First-principles data

| Formula | System | Theory | Remark | Electric quadrupole coupling constant C_Q of the O-17 nucleus [MHz] |
|---|---|---|---|---|
| amorphous InGaZnO4 of low density (4.75 g/cm³) | O atom (bonded to 1 In, 1 Ga and 1 Zn; 3.23 Å from the defect) at interstitial H (charge -1; as H on metal; nearest metals In at 1.8 Å, Ga at 3.0 Å, Ga at 3.0 Å, In at 3.0 Å and Zn at 3.1 Å) | LAK on r²SCAN geometries | such values missed their lab check; a learned potential made the glass; usually not the lowest form at this charge | 4.97 |